Calculated properties

At the r²SCAN level, orthorhombic Ge3InLa4 (Pmm2) shows a states at the Fermi level of 0.57 per eV per atom.
According to r²SCAN, Co2Ni2Rh (C2/m) has a states at the Fermi level of 0.77 per eV per atom.
According to r2SCAN+rVV10, rhombohedral BiGe3Te4Y8 (R-3m) has a states at the Fermi level of 0.17 per eV per atom.
At the r²SCAN level, Y3Ni2IrIn3 (P-62m) shows a states at the Fermi level of 0.84 per eV per atom.
At the r²SCAN level, Sc8ZnC4 (C2/m) shows a states at the Fermi level of 0.49 per eV per atom.
At the r²SCAN level, monoclinic Al2Zn4Zr3 (C2/m) shows a states at the Fermi level of 0.42 per eV per atom.
According to r²SCAN, Sr2Pd3GaSn4 (P-4m2) has a states at the Fermi level of 0.39 per eV per atom.
At the r²SCAN level, rhombohedral Ni2ScSn2Ti (R3m) shows a states at the Fermi level of 0.55 per eV per atom.
According to r²SCAN, monoclinic As4Hf3Pd4 (Pm) has a states at the Fermi level of 0.080 per eV per atom.
According to r²SCAN, cubic CuMnPtZn (F-43m) has a states at the Fermi level of 0.32 per eV per atom.
At the r2SCAN+rVV10 level, monoclinic Bi2Pt2Sr (P2_1/m) shows a states at the Fermi level of 0.40 per eV per atom.
At the r²SCAN level, ZrNi3Ga2 (P63/mmc) shows a states at the Fermi level of 0.52 per eV per atom.
According to r2SCAN+rVV10, CaLa5Te8 (I-4) has a states at the Fermi level of 0.57 per eV per atom.
At the r²SCAN level, monoclinic Al2Fe4La3 (C2/m) shows a states at the Fermi level of 0.68 per eV per atom.
According to r²SCAN, monoclinic Al3C3V4Y2 (C2/c) has a states at the Fermi level of 0.65 per eV per atom.
According to r2SCAN+U, monoclinic BaCu2F8Rh (C2/m) has a states at the Fermi level of 0.51 per eV per atom.